First-principles data

crystal, symmetry, case, method, remark, result
willemite-type zinc germanate, -, "substitutional antimony on the germanium site, 1 of 6 replaced", r²SCAN, -, lattice parameter a 14.27 Å; lattice parameter c 9.608 Å; average distance from the dopant site to its 4 nearest neighbors 1.946 Å; per-atom volume change ΔV/V0 1.766 %
YFe₄Si₂ (100), P4₂/mnm, t_film = 10.5 Å, HSE06, doubtful: it includes the strain energy of another functional's geometry, surface energy 2.1 J m⁻²